MnThSe3 (space group Cmcm)
functional: r2SCAN
G: 33.7 GPa
modulus of elasticity in tension: 87.3 GPa
Poisson's ratio: 0.30
density ρ: 7.17 g/cc
bulk modulus: 68.3 GPa
Ranganathan–Ostoja-Starzewski anisotropy index: 0.28